Simulation summary

B2NP (R3m, No. 160), (11-20)-oriented surface, film 5.8 angstroms in thickness | revPBE | CBM depth below vacuum: 4.07 eV
wurtzite ZnTe (P63mc), (11-20) surface, 6.5 Å film | LDA | CBM depth below vacuum: 3.46 eV [expt.: ZnTe (cubic, F-43m): electron affinity 3.53 eV (298 K)]
GaAlAs2 (Pmn2_1, No. 31), (100)-oriented surface, film 8.0 angstroms in thickness | SCAN | CBM depth below vacuum: 4.06 eV
Zn3SSeTe (P3m1, No. 156), (11-20)-oriented surface, film 8.2 angstroms in thickness | PBE0@PBE | CBM depth below vacuum: 3.17 eV